First-principles data

With ωB97M-V//ωB97X-D3(BJ), we obtain for gaseous AgI (name: silver monoiodide) a silver 5s content of the orbital containing the added electron in the relaxed negative ion of 72 %, an iodine 5p content of the orbital containing the added electron in the relaxed negative ion of 13 %, a portion of the geometry-optimised anion's extra-electron orbital falling outside the shells occupied in the free atoms of 12 % and an excess-electron orbital RMS radius (optimised anion) of 2.4 angstrom.